Simulation summary

Formula	Space group	System	Functional	ΔE$_f$ [eV atom⁻¹]	lab value
Nb$_5$B$_3$	Cmcm	-	r2SCAN	-0.63	-
Y$_5$C	P6$_3$/mmc	-	r2SCAN	-0.19	-
MnAs	P6$_3$/mmc	-	r2SCAN	-0.42	MnAs (hexagonal, P63/mmc): formation enthalpy -57 kJ/mol, or -0.295 eV/atom (298 K)
GaSb3O6	Cc	no spin	r²SCAN+U+rVV10	-1.62	-
BaLaMnF7	Pna21	-	r²SCAN+U	-3.94	-
CoPd5Pb2Bi2Se4	P2/m	-	r2SCAN	-0.32	-
GeSi$_2$O$_2$	P2$_1$	-	r2SCAN	-1.74	-
ZnCrTiSe$_3$S	Imm2	-	r²SCAN+rVV10	-1.07	-
Fe6GaGe	P-6m2	-	r2SCAN	-0.07	-
Zn$_3$N$_2$	R-3m	ISPIN = 1	r2SCAN	-0.03	Zn3N2 (cubic, Ia-3): formation enthalpy -23 kJ/mol
SnIr$_2$O$_7$	P2$_1$/c	-	HSE06+D3	-0.84	-
Ru6W4O27	C2/m	-	r²SCAN+U	-1.42	-
FePdAl$_2$	Fm-3m	-	r²SCAN+rVV10	-0.53	-
CoWO₃(BO₃)	P1̄	-	r²SCAN+U	-1.95	-
MoB$_2$O$_6$	P1	-	r2SCAN	-2.29	-
SrGdMnGaO$_6$	P2$_1$	-	r²SCAN+U	-2.78	-
Mn2Be14Al3	P-6m2	-	r2SCAN	-0.11	-
RePdP$_2$	P2$_1$/c	-	r²SCAN+rVV10	-0.44	-
Ti$_2$RhCu$_2$Ge$_2$Si$_2$	Pnma	ISPIN = 1	r2SCAN	-0.43	-
CaMgRh$_2$O$_5$	Pbam	-	r2SCAN	-1.90	-
LaNbV$_2$Se$_5$	P1	-	r²SCAN+rVV10	-1.35	-
YIn$_4$N$_5$	R-3m	-	r2SCAN	-0.33	-
Pd$_3$Ge$_2$O$_5$	P321	-	r2SCAN	-0.87	-
CsBaSi$_2$NH$_6$F$_{22}$	P1	-	r2SCAN	-2.33	-
EuNi$_3$N$_3$	Pmm2	-	r2SCAN	-0.30	-
Co6B	Cmcm	-	r2SCAN	-0.06	-
LiNi	P-6m2	-	PBEsol	-0.01	-
HfWRu	F-43m	-	r2SCAN	0.28	-
SrAlSbO4	P21/c	-	r2SCAN	-2.63	-
MgZrSe$_3$	P2$_1$/m	-	r²SCAN+rVV10	-1.52	-
Bi$_3$SbTe$_6$	R3m	-	r²SCAN+rVV10	-0.23	-
V9InSn2	P-3c1	-	PBEsol	-0.03	-